Simulation summary

1. orthorhombic NiTmC2 [Amm2, No. 38]: r2SCAN elastic constant (C11) 237 GPa, elastic constant (C12) 66.4 GPa, elastic constant (C13) 82.2 GPa, elastic constant (C22) 430 GPa, elastic constant (C23) 181 GPa, elastic constant (C33) 365 GPa
2. orthorhombic Zn3Ag4Sc2 [Fmmm, No. 69]: r2SCAN (remark: elastically unstable) elastic constant (C11) 180 GPa, elastic constant (C12) 60.3 GPa, elastic constant (C13) 52.5 GPa, elastic constant (C22) 171 GPa, elastic constant (C23) 79.9 GPa, elastic constant (C33) 175 GPa
3. MnFe3Co4 [P4/mmm]: r2SCAN elastic constant (C11) 389 GPa, elastic constant (C12) 78.5 GPa, elastic constant (C13) 142 GPa, elastic constant (C33) 323 GPa, elastic constant (C44) 155 GPa, elastic constant (C66) 91.6 GPa
4. monoclinic neodymium aluminum borate [C2/c, No. 15]: r2SCAN elastic constant (C11) 264 GPa, elastic constant (C12) 181 GPa, elastic constant (C13) 142 GPa, elastic constant (C22) 406 GPa, elastic constant (C23) 132 GPa, elastic constant (C33) 292 GPa
5. orthorhombic RhYGe2 [Immm, No. 71]: r2SCAN elastic constant (C44) 59.8 GPa, elastic constant (C55) 35.9 GPa, elastic constant (C66) 56.5 GPa
6. monoclinic Ga3AsS3 [Cm, No. 8]: r2SCAN elastic constant (C46) 3.8 GPa
7. monoclinic V2TiS4 [C2/m, No. 12]: r2SCAN elastic constant (C46) 15.4 GPa
8. tetragonal RuSnRhO6 [P42nm, No. 102]: r2SCAN elastic constant (C11) 288 GPa, elastic constant (C12) 212 GPa, elastic constant (C13) 179 GPa, elastic constant (C33) 493 GPa, elastic constant (C44) 103 GPa, elastic constant (C66) 213 GPa
9. tetragonal ZrYN2 [P4/mmm, No. 123]: r2SCAN elastic constant (C11) 407 GPa, elastic constant (C12) 133 GPa, elastic constant (C13) 98.1 GPa, elastic constant (C33) 454 GPa, elastic constant (C44) 148 GPa, elastic constant (C66) 171 GPa
10. tetragonal Bi2NiLa4 [I4/mmm, No. 139]: r2SCAN+rVV10 elastic constant (C11) 79.6 GPa, elastic constant (C12) 25.7 GPa, elastic constant (C13) 34.3 GPa, elastic constant (C33) 104 GPa, elastic constant (C44) 18.2 GPa, elastic constant (C66) 26.0 GPa
11. orthorhombic NH4CaCl3 [Pmc21, No. 26]: r2SCAN elastic constant (C11) 65.0 GPa, elastic constant (C12) 16.0 GPa, elastic constant (C13) 15.9 GPa, elastic constant (C22) 38.6 GPa, elastic constant (C23) 22.4 GPa, elastic constant (C33) 40.3 GPa
12. monoclinic In3NiMg [P21/m, No. 11]: r2SCAN elastic constant (C11) 75.5 GPa, elastic constant (C12) 50.2 GPa, elastic constant (C13) 56.5 GPa, elastic constant (C22) 99.3 GPa, elastic constant (C23) 50.1 GPa, elastic constant (C33) 98.0 GPa
13. GaRhO3 [Cmc21]: r2SCAN+rVV10 elastic constant (C44) 56.9 GPa, elastic constant (C55) 75.8 GPa, elastic constant (C66) 73.9 GPa
14. rhombohedral Cr2AlMnSe6 [R3, No. 146]: r2SCAN elastic constant (C11) 124 GPa, elastic constant (C12) 59.9 GPa, elastic constant (C13) 55.4 GPa, elastic constant (C33) 121 GPa, elastic constant (C44) 31.3 GPa, elastic constant (C14) -5.4 GPa
15. tetragonal RuYBN [P4/nmm, No. 129]: r2SCAN elastic constant (C11) 298 GPa, elastic constant (C12) 170 GPa, elastic constant (C13) 140 GPa, elastic constant (C33) 401 GPa, elastic constant (C44) 98.7 GPa, elastic constant (C66) 87.4 GPa
16. monoclinic AuLa3Te2 [C2/m, No. 12]: r2SCAN+rVV10 elastic constant (C44) 30.5 GPa, elastic constant (C55) 31.3 GPa, elastic constant (C66) 17.4 GPa, elastic constant (C15) -11.3 GPa, elastic constant (C25) 10.2 GPa, elastic constant (C35) -1.8 GPa
17. triclinic Au3Cu2Pt2 [P-1, No. 2]: r2SCAN elastic constant (C11) 245 GPa, elastic constant (C12) 163 GPa, elastic constant (C13) 148 GPa, elastic constant (C22) 219 GPa, elastic constant (C23) 157 GPa, elastic constant (C33) 226 GPa
18. orthorhombic bismuth metasilicate [Cmc21, No. 36]: r2SCAN elastic constant (C11) 128 GPa, elastic constant (C12) 62.7 GPa, elastic constant (C13) 24.8 GPa, elastic constant (C22) 149 GPa, elastic constant (C23) 27.4 GPa, elastic constant (C33) 167 GPa
19. triclinic AuAg3F12 [P-1, No. 2]: r2SCAN elastic constant (C45) 1.4 GPa, elastic constant (C46) -3.5 GPa, elastic constant (C56) -0.7 GPa
20. Ti7W6O30 [P1]: r2SCAN+U elastic constant (C11) 168 GPa, elastic constant (C12) 50.9 GPa, elastic constant (C13) 46.4 GPa, elastic constant (C22) 155 GPa, elastic constant (C23) 49.2 GPa, elastic constant (C33) 226 GPa
21. orthorhombic AlBa4Ge3 [Pmm2, No. 25]: r2SCAN elastic constant (C44) 17.1 GPa, elastic constant (C55) 11.7 GPa, elastic constant (C66) 35.1 GPa
22. orthorhombic RhSbTe [Pca21, No. 29]: r2SCAN elastic constant (C11) 236 GPa, elastic constant (C12) 51.5 GPa, elastic constant (C13) 52.0 GPa, elastic constant (C22) 233 GPa, elastic constant (C23) 50.5 GPa, elastic constant (C33) 237 GPa
23. monoclinic MoErO4Cl [C2/m, No. 12]: r2SCAN elastic constant (C44) 16.7 GPa, elastic constant (C55) 38.8 GPa, elastic constant (C66) 4.9 GPa, elastic constant (C15) 9.5 GPa, elastic constant (C25) -2.9 GPa, elastic constant (C35) -4.3 GPa
24. La3IrAu [Cmcm]: r2SCAN (remark: elastically unstable) elastic constant (C11) 89.3 GPa, elastic constant (C12) 48.0 GPa, elastic constant (C13) 39.4 GPa, elastic constant (C22) 59.1 GPa, elastic constant (C23) 40.5 GPa, elastic constant (C33) 84.5 GPa